Calculated properties

| compound | case | method | remark | net Mo GPC at 100 °C [atoms/nm²] | net Mo GPC at 200 °C [atoms/nm²] | net Mo GPC at 400 °C [atoms/nm²] |
|---|---|---|---|---|---|---|
| thermal ALD of Mo on Mo(110) from Mo((CH3)3CN)2Cl2, then NH3, then H2 | doses: 10 Pa for 2 s then 100 Pa for 10 s then 100 Pa for 10 s, with 5 s purges | a mean-field microkinetic model on optB88-vdW//rev-vdW-DF2 (worse than guessing on published processes) | this model missed its lab check; the model has no sink for the precursor's carbon, so any that stays limits growth; no growth of Mo, with solid C favoured; that may be false, as this functional puts deposition too far uphill | 0.00 | 0.00 | 0.11 |